DFT results

| formula | system | theory | remark | reverse activation barrier from the separately adsorbed products [eV] |
|---|---|---|---|---|
| Si$_2$H$_6$(ads) → 2 SiH$_3$(ads) on Ru(0001) with 11.8 preadsorbed Si atoms per nm² | 1.02 nm² surface supercell | rev-vdW-DF2 | this method missed its lab check on clean surfaces' barriers; the surface itself rearranges; the layer rearranges into a lower form than its reference; the layer has a lower arrangement that the search missed; a lower path, on which other bonds change too, may exist | 2.40 |